Simulation summary

| formula | space group | system | theory | remark | result |
|---|---|---|---|---|---|
| GaCd$_2$CuSe$_4$ | I$\bar{4}$ | - | r²SCAN | without LO-TO splitting | maximum zone-center phonon frequency (no LO-TO splitting) 242 cm^-1 |
| Y2IrSi | Amm2 | - | HSE06 | - | calculated energy gap 0.00 eV |
| CsMgZn3Bi3 | Pmm2 | - | MACE-MPA-0 (machine-learned potential) | without LO-TO splitting | maximum zone-center phonon frequency (no LO-TO splitting) 210 cm^-1 |
| GaSb | R-3m | +1% uniaxial strain along [0001] | PBEsol | - | electronic DOS in a window of about ±0.2 eV centered on the Fermi energy 0.052 states/eV per atom; strain-induced change in total energy 0.811 meV per atom; uniaxial stress (tension positive) 0.877 GPa |
| YLaCN$_2$O$_2$ | P3m1 | - | LDA | - | formation energy from the elements -2.39 eV atom⁻¹ |
| Ti$_5$Rh$_4$Pt | P4/mmm | - | OFR2 | - | formation energy from the elements -0.75 eV atom⁻¹ |
| MnCo3Al2 | P4/mmm | - | revTPSS | - | electronic DOS in a window of about ±0.4 eV centered on the Fermi energy 0.613 states/eV per atom; DOS spin polarization near E$_F$ 49.37 %; largest single-site spin moment (m$_{max}$) 2.860 Bohr magnetons |
| Ag$_3$ZnCa$_8$ | P422 | - | PBEsol | - | volume 29.7 Å³/atom |
| Ga$_7$As$_6$P | I$\bar{4}$m2 | - | PET-MAD-S 1.6+D3(BJ) (machine-learned potential) | - | incompressibility 67 GPa |
| Al$_2$In$_3$SbSe$_6$ | C2/m | - | HSE06 | doubtful: the gap is so narrow that the bands may be inverted | electron effective mass m* 0.15 m_e |
| Ga3AsSe3Te3 | R3m | - | BEEF-vdW | - | volume 26.4 Å³/atom |
| Br (bromine) | P2$_1$/c | - | HSE06+D3(BJ) | - | calculated energy gap 2.81 eV |
| Pd$_5$Ti$_3$ | P4/mmm | biaxial ε$_∥$ = -1.5%, (001) plane | PBEsol+DMFT | - | largest local d moment surviving at long times in the paramagnet 0.207 Bohr magnetons; maximum short-time (τ = 0) d-shell moment 1.610 Bohr magnetons; m*/m$_{band}$ 1.186 |
| SnTi$_2$HfC$_4$ | P3m1 | - | HSE06 | doubtful | electron effective mass m* 0.89 m_e |
| NaGeH$_3$ (germylsodium) | R3m | - | r²SCAN | - | formation energy from the elements -0.03 eV atom⁻¹ |
| ZnMoN2 | P63/mmc | -0.75% biaxial strain in the (10-10) plane | LAK | - | calculated energy gap 0.59 eV |